Sc2InGe in #11 / DFT (r2SCAN) / bare Drude plasma energy: 3.36 eV / smallest principal value of unscreened ħω_p: 2.32 eV / energy of the lowest-lying plasmon: 14.04 eV / solar-weighted absorptance of an optically thick sample: 51 % / daylight transmittance of a 10 nm film: 28 % / spectral extent of optical hyperbolicity: 0.00 eV
AuSc6Se5 in C2/m / DFT (r2SCAN) / bare Drude plasma energy: 2.34 eV / smallest principal value of unscreened ħω_p: 2.22 eV / energy of the lowest-lying plasmon: 2.93 eV / energy width of the transparent range above the plasmon: 0.00 eV / LSPR quality factor −ε′/ε″ (λ = 633 nm): 0.40 / solar-weighted absorptance of an optically thick sample: 50 %
Sr2CoInO5 in Cmc21 / r²SCAN+U / mean net atomic charge of Sr from Bader analysis: 1.59 e / mean net atomic charge of Co from Bader analysis: 1.59 e / mean net atomic charge of In from Bader analysis: 1.85 e / mean net atomic charge of O from Bader analysis: -1.33 e
C30H22 in #2 / r²SCAN+rVV10 / hole mass m_h at 17° off the b-axis: 2.4 m₀ / effective hole mass 9° away from the [1−1−1] direction: 5.4 m₀
Pd12Pt3Cu in #123 / r²SCAN with spin–orbit coupling / orbital moment per Cu atom (M ∥ c): 0.010 Bohr magnetons / m_L(Cu) with spins along the a direction: 0.009 Bohr magnetons
Nb8Mo in #139 / DFT (r2SCAN) / absorption cross section per particle volume (C_abs/V) for a small sphere immersed in water, 400 to 700 nm: 12 μm²/μm³ / absorption cross section per particle volume (C_abs/V) for a small sphere immersed in water, 700 to 1350 nm: 4.5 μm²/μm³
C15H15FN4O2S2 in #2 / r²SCAN+rVV10 / F-site V_zz: 27.1 ×10²¹ V/m² / EFG asymmetry (F): 0.26
Ba2SrUO6 in #225 / DFT (r2SCAN) / r2SCAN band gap before spin-orbit correction: 2.52 eV
RbGaH2 in Pnma / DFT (r2SCAN) / C11: 26.7 GPa / C12: 8.1 GPa / C13: 12.2 GPa / C22: 65.9 GPa / C23: 10.8 GPa / C33: 20.7 GPa
AcCrO4 in #141 / r²SCAN+U shifted to the HSE06 gap / calculated onset–gap separation (E_onset − E_gap): 0.09 eV / direct-transition absorption onset at α = 10 × 10⁴ cm⁻¹: 4.35 eV / coefficient of direct absorption for 589 nm light: 0.00 per μm / photovoltaic efficiency limit of a 0.5 μm film from direct optical transitions: 7.9 %
ErFe6Ge6 in #191 / DFT (r2SCAN) / volume per atom: 14.2 Å³ per atom
Ba2BS6 in #14 / r²SCAN+rVV10 shifted to the HSE06 gap / refractive index in the long-wavelength limit: 2.21 / high-frequency dielectric constant ε_∞: 4.87 / 589 nm refractive index: 2.30 / long-wavelength birefringence: 0.065 / birefringence at a wavelength of 589 nm: 0.075 / Abbe no.: 16
SrY2Te4 in #10 / r²SCAN+rVV10 / C46: 8.5 GPa
Cs2Mg3SiAs4 in #21 / r²SCAN+rVV10 / VBM-referenced center of mass of the occupied As 4p partial DOS: -1.74 eV
Ba2CuAu2 in #12 / DFT (r2SCAN) / minimum Cu–Au interatomic distance: 2.61 Å / minimum Ba–Au interatomic distance: 3.31 Å
Mn2Fe3Ga3 in Pmmm / DFT (r2SCAN) / n(Mn 3d) per atom summed over filled states: 5.8 / occupied Mn 3d band center relative to the Fermi level: -2.47 eV / n(Fe 3d) per atom summed over filled states: 6.8 / occupied Fe 3d band center relative to the Fermi level: -2.62 eV / n(Ga 4s) per atom summed over filled states: 1.2 / occupied Ga 4s band center relative to the Fermi level: -7.46 eV